{"compound": "3C-silicon carbide", "space_group": "#216", "system": "Mn(Si), 3C polytype, charge 0, spin 3/2, about Cs symmetry, nucleus: C with 3 Si at 1.87 to 1.89 Å and 1 Mn at 1.97 Å, 1.97 Å from the atom with the most spin, mean of 2 alike", "method": "DFT-HSE06", "isotropic HFCC for ¹³C [MHz]": -22.8, "dipolar ¹³C hyperfine coupling constant T (A∥ = a_iso + 2T) [MHz]": -4.86, "site spin magnetisation (Voronoi-cell integration) [electrons]": -0.179, "net s-electron spin within the atom's projector augmented-wave sphere [electrons]": -0.013, "site-projected net spin of p character (PAW sphere) [electrons]": -0.118}
{"compound": "diamond (carbon)", "system": "Tc(C), charge 0, spin 1/2, about D2d symmetry, nucleus: C with 4 C at 1.50 to 1.56 Å, 2.59 Å from the atom with the most spin, mean of 8 alike", "method": "DD-PBE0 on HSE06 geometries", "isotropic HFCC for ¹³C [MHz]": 8.65, "dipolar ¹³C hyperfine coupling constant T (A∥ = a_iso + 2T) [MHz]": 1.42, "site spin magnetisation (Voronoi-cell integration) [electrons]": 0.007}